compound	space group	system	method	remark	result
BiSb3S6	P21/m	donors: 5, acceptors: 5, bias: 0.3	Kwant, on bands from HSE06 with spin-orbit coupling	-	tunnelling current at a reverse bias of 0.3 V -1.35 log₁₀ of A/cm²; tunneling resistance-area product (RA) at zero bias 3.8 log₁₀ of Ω cm²
InAsSe	#36	donors: 5, acceptors: 5, bias: 0.3	Kwant, on bands from HSE06 with spin-orbit coupling	for an indirect gap, without phonons	tunnelling current at a reverse bias of 0.3 V 0.63 log₁₀ of A/cm²; tunneling resistance-area product (RA) at zero bias 1.7 log₁₀ of Ω cm²; forward peak current density of the tunnel junction -4 log₁₀ of A/cm²
CdC2O4	#14	-	Kwant, on bands from HSE06 with spin-orbit coupling	or less	tunnelling current at a reverse bias of 0.3 V -6 log₁₀ of A/cm²
LiSi2P3	#36	plane: (0 0 1), donors: 10, acceptors: 10, bias: 0.3, permittivity: 2.9	Kwant, on bands from HSE06 with spin-orbit coupling	for an indirect gap, without phonons, with a chosen permittivity of 2.9	tunnelling current at a reverse bias of 0.3 V 3.5 log₁₀ of A/cm²; tunneling resistance-area product (RA) at zero bias 2.8 log₁₀ of Ω cm²; forward peak current density of the tunnel junction -5.51 log₁₀ of A/cm²
BiCu3Mg2O6	#167	-	Kwant, on bands from HSE06 with spin-orbit coupling	-	tunnelling current at a reverse bias of 0.3 V 0.9 log₁₀ of A/cm²
Bi2Sb2Te3Se3	#160	plane: (1 0 1), donors: 5, acceptors: 5, bias: 0.3, share: 50	Kwant, on bands from HSE06's form (at 50% exact exchange) with spin-orbit coupling	-	tunnelling current at a reverse bias of 0.3 V 7.06 log₁₀ of A/cm²; tunneling resistance-area product (RA) at zero bias -7.4 log₁₀ of Ω cm²; forward peak current density of the tunnel junction 6.3 log₁₀ of A/cm²
Na4Ba3P4	#71	-	Kwant, on bands from HSE06 with spin-orbit coupling	for an indirect gap, without phonons	tunnelling current at a reverse bias of 0.3 V -0.7 log₁₀ of A/cm²
CuCdGaS3	#9	donors: 5, acceptors: 5, bias: 0.3	Kwant, on bands from HSE06 with spin-orbit coupling	-	tunnelling current at a reverse bias of 0.3 V 2.48 log₁₀ of A/cm²; tunneling resistance-area product (RA) at zero bias -1.7 log₁₀ of Ω cm²; forward peak current density of the tunnel junction -0.1 log₁₀ of A/cm²